Calculated properties

## elementary step *SiH₃F → *SiH₂F + *H on the Ni/Si-terminated (010) facet of NiSi in the cell setting with b < a < c
rev-vdW-DF2 results
remark: the barrier may be too low, as DFT didn't follow the whole path
breaking Si-H bond distance at the TS: 2.24 angstrom
abs(ν_imag) at the TS, rigid slab: 452 cm^-1
net Bader charge of the adsorbate at the transition state: -0.05 e
ΔE_ZPE‡ for the forward reaction: -0.06 eV